At the HSE06 level, the (110) surface of LiMoOsAl in F-43m (10.6 Å film) (remark: doubtful: it includes the strain energy of another functional's geometry) shows a surface energy of 2.64 J/m2.
At the PBEsol level, the (110) surface of Sc-Ru-Zn compound Sc$_2$RuZn$_2$ in I4/mmm (4.5 Å thick film) shows a surface energy of 1.43 J/m2.